Computed values

According to r2SCAN, an O atom (bonded to 2 Ga and 1 Zn; 2.50 Å from the defect) at interstitial H (charge +1; as a hydroxyl; nearest metals In at 2.5 Å, Zn at 2.6 Å, Zn at 2.8 Å, Ga at 2.9 Å and Zn at 3.2 Å) in low-density a-InGaZnO4 (ρ = 5.53 g/cm³) (remark: such values missed their lab check; a learned potential made the glass) has a C_Q(¹⁷O) of 4.75 MHz and an EFG asymmetry parameter η of 0.29.